First-principles data

At the r2SCAN+rVV10 level, initially bare amorphous-phase InGaZnO$_{4}$ after a surface uptake of 15.5 × 10¹⁴ H atoms/cm² (simulation cell with a 1.16 nm² cross-section parallel to the surface) (remark: a rebuilt layer, which a real surface needn't reach; electrons probably enter the slab's conduction band, so it's sensitive to the cell and method; from a provisional projection; one patch of a glass that a learned potential made) shows a mean ICOHP of the intact back bonds to O before the modification (surface Ga bonded to 1 H of the added atoms) of -5.36 eV and a mean ICOHP of the intact back bonds to O after the modification (surface Ga bonded to 1 H of the added atoms) of -4.98 eV.

According to r2SCAN+rVV10, initially bare m-ZrO$_{2}$(-111) at an oxygen replacement density of 6.8 nm⁻², with 2 Br taking the place of each O (simulation cell with a 1.33 nm² cross-section parallel to the surface) (remark: a rebuilt layer, which a real surface needn't reach; from a provisional projection) has a mean ICOHP of the intact back bonds to O before the modification (surface Zr bonded to 1 Br of the added atoms) of -4.08 eV and a mean ICOHP of the intact back bonds to O after the modification (surface Zr bonded to 1 Br of the added atoms) of -4.30 eV.

At the r2SCAN+rVV10 level, initially bare MgO(100), after replacing 0.7 O per nm² by 2 F each (1.41 nm² cell) (remark: from a provisional projection) shows a mean ICOHP of the intact back bonds to O before the modification (surface Mg bonded to 1 F of the added atoms) of -1.38 eV and a mean ICOHP of the intact back bonds to O after the modification (surface Mg bonded to 1 F of the added atoms) of -1.47 eV.

At the r2SCAN+rVV10 level, rearranged bare monoclinic HfO$_{2}$(001) after replacement of 5.7 O/nm² with 2 Br each (simulation cell with a 1.05 nm² cross-section parallel to the surface) (remark: a rebuilt layer, which a real surface needn't reach; from a provisional projection) shows a mean ICOHP of the intact back bonds to O before the modification (surface Hf bonded to 2 Br of the added atoms) of -4.54 eV and a mean ICOHP of the intact back bonds to O after the modification (surface Hf bonded to 2 Br of the added atoms) of -5.30 eV.

At the r2SCAN+rVV10 level, α-cristobalite SiO$_{2}$(101) precovered with 4.9 F/nm², with a further 3.7 HF/nm² adsorbed (simulation cell with a 1.63 nm² cross-section parallel to the surface) (remark: a rebuilt layer, which a real surface needn't reach; from a provisional projection) shows a mean ICOHP of the intact back bonds to O before the modification (lifted surface Si bonded to 1 F of the added atoms) of -9.05 eV and a mean ICOHP of the intact back bonds to O after the modification (lifted surface Si bonded to 1 F of the added atoms) of -9.12 eV.

According to r2SCAN+rVV10, initially bare wurtzite ZnO(10-10) in which 8.9 O per nm² have been substituted by S (simulation cell with a 1.34 nm² cross-section parallel to the surface) (remark: a rebuilt layer, which a real surface needn't reach; from a provisional projection) has a mean ICOHP of the intact back bonds to O before the modification (lifted surface Zn bonded to 2 S of the added atoms) of -2.42 eV and a mean ICOHP of the intact back bonds to O after the modification (lifted surface Zn bonded to 2 S of the added atoms) of -2.51 eV.

According to r2SCAN+rVV10, HF/β-Ga$_{2}$O$_{3}$(010) (reconstructed, initially bare, HF coverage 15.3 nm⁻²) (simulation cell with a 1.37 nm² cross-section parallel to the surface) (remark: a rebuilt layer, which a real surface needn't reach; from a provisional projection) has a mean ICOHP of the intact back bonds to O before the modification (lifted surface Ga bonded to 4 F of the added atoms) of -6.25 eV and a mean ICOHP of the intact back bonds to O after the modification (lifted surface Ga bonded to 4 F of the added atoms) of -5.67 eV.

At the r2SCAN+rVV10 level, an initially bare In$_{2}$O$_{3}$(111) slab in the bixbyite structure with 3.4 O/nm² removed and 2 Br added in place of each (simulation cell with a 1.78 nm² cross-section parallel to the surface) (remark: a rebuilt layer, which a real surface needn't reach; from a provisional projection) shows a mean ICOHP of the intact back bonds to O before the modification (surface In bonded to 1 Br of the added atoms) of -3.52 eV and a mean ICOHP of the intact back bonds to O after the modification (surface In bonded to 1 Br of the added atoms) of -3.61 eV.

According to r2SCAN+rVV10, OH-bearing a-Al$_{2}$O$_{3}$ + 5.4 HCl(ads)/nm² in a rearranged geometry (simulation cell with a 1.11 nm² cross-section parallel to the surface) (remark: a rebuilt layer, which a real surface needn't reach; from a provisional projection; one patch of a glass that a learned potential made) has a mean ICOHP of the intact back bonds to O before the modification (lifted surface Al bonded to 3 Cl of the added atoms) of -5.55 eV and a mean ICOHP of the intact back bonds to O after the modification (lifted surface Al bonded to 3 Cl of the added atoms) of -5.33 eV.